First-principles data

We ran r2SCAN meta-GGA on the O-Mg pair (O_N–Mg_Si) in β-Si3N4 in P63/m (in its lowest form at each charge) (remark: not checked against measurements) and found that its relaxation volume (charge state +1, electron reservoir at the VBM) is 7.9 Å³ and its relaxation volume in charge state +1 with the Fermi level at the conduction band minimum is 10.2 Å³.
We ran RPBE-D3//r²SCAN+rVV10 on W(NtBu)2(NMe2)2 adsorbed on fluorinated monoclinic HfO2(-111), with 18.3 F per nm² (coverage 0.57 per nm², intact) (remark: not checked against measurements; the surface is metastable, as it has a lower form; a bond of the surface opens) and found that its adsorption energy (negative if bound) is -1.80 eV.
When the gas-phase dissociation Ni(MeCp)H → Ni(MeCp) + H is calculated with B2GP-PLYP-D3(BJ)//ωB97X-D3(BJ) (remark: not checked against measurements), the bond dissociation energy D_0 is 2.25 eV.
We ran ωB97M-V/SMD//B3LYP-D4 with no outer waters on the aqueous conversion of [Sc(H2PO4)(H2O)5]²⁺ (octahedral, singlet, ligand bound by 1 phosphoryl O, protonated at phosphoryl O ×2) to [Sc(H2PO4)(H2O)6]²⁺ (capped trigonal prismatic, singlet, ligand bound by 1 phosphoryl O, protonated at phosphoryl O ×2) (balanced by liquid water; ligand, in any protonation state: phosphate) (remark: not checked against measurements) and found that its ΔG° at 25 °C is 9.0 kJ mol⁻¹.
When Cl on C's site next to interstitial N in 4H-SiC in P63mc (4H polytype, charge -1, Cs symmetry) is calculated with RPBE at r²SCAN's lattice (remark: further local modes may be missing), the shortest N–Si bond length at the defect is 1.773 Å.
When PF3-precovered Ir(111) (2.9 PF3 per nm²) with adsorbed O2 (1.03 nm² cell) is calculated with rev-vdW-DF2, the q_ads (Bader) is -0.69 e, the Δφ on adsorption is 0.12 eV and the highest harmonic wavenumber of the adsorbate is 701 1/cm.
We ran transition-state theory on r²SCAN+rVV10 on tetrakis(dimethylamido)hafnium adsorbed on a full inhibitor layer of acetylacetone (enol) (bound by Hacac → C5H7O2* + ½ H2; 2.7 per nm²), less one molecule per cell, on Cu (111), bare (1.48 nm² cell, gas at 10 Pa) (remark: not checked against measurements; the inhibitors move aside, over an unknown barrier; with estimated vibrations) and found that its log10 of the equilibrium fractional coverage by the intact molecule at 250 °C, ignoring reactions is -7.1.
We ran HSE06 on r²SCAN geometries on an In atom (bonded to 6 O; 3.87 Å from the defect) at interstitial H (charge -1; as H on metal; nearest metals Ga at 1.8 Å, In at 2.0 Å, Ga at 2.8 Å, Ga at 3.0 Å and Ga at 3.2 Å) in amorphous In-Ga-Zn-O (In:Ga:Zn = 2:3:1) (remark: such values missed their lab check, which had only other elements; a learned potential made the glass; usually not the lowest form at this charge) and found that its ¹¹⁵In NQCC (C_Q) is 219 MHz.
We ran scalar-relativistic r²SCAN on the Lu–W pair (neutral atoms, isolated) (lowest electronic state found) and found that its HOMO energy at 0.9 Å is -4.54 eV, its HOMO energy at 1 Å is -4.07 eV, its HOMO energy at 1.1 Å is -3.82 eV, its HOMO energy at 1.2 Å is -3.74 eV, its HOMO energy at 1.3 Å is -3.79 eV and its HOMO energy at 1.4 Å is -3.59 eV.
When TiSi in Pnma (0.2 at.% excess Ti) is calculated with r²SCAN + dilute-defect thermodynamics (remark: this method missed its lab check on diffusion in compounds; a lower path may exist; uses lower magnetic states in which it wasn't relaxed), the Q_eff ∥ a (300 °C, Ti antisite-vacancy pair, formation + migration) is 3.09 eV.
We ran B3LYP-D4/C-PCM on the second transition state in the aqueous oxidation of the Ga-P bond of GaCl2(H2O)-PH2 (a cluster model of GaP) by Br2 (3 further explicit waters, etchant at 1 mol/L, multistep oxidation; at this point: Ga-P breaks) and found that its d(Ga–P) for the bond to the leaving group is 3.045 Å and its unsigned wavenumber of the imaginary mode is 42 1/cm.
We ran ωB97X-D3(BJ) on an intermediate of the gas-phase ligand exchange Rh(hfac)(CO)2 + AlH3 → RhH(CO)2 + AlH2(hfac) (singlet, with both the old and the new bonds; hfac: hexafluoroacetylacetonate) and found that its separation of the aluminum and oxygen atoms between which the reaction forms a bond is 1.84 Å and its aluminum-oxygen bond order from Mayer analysis for the bond that the reaction forms is 0.66.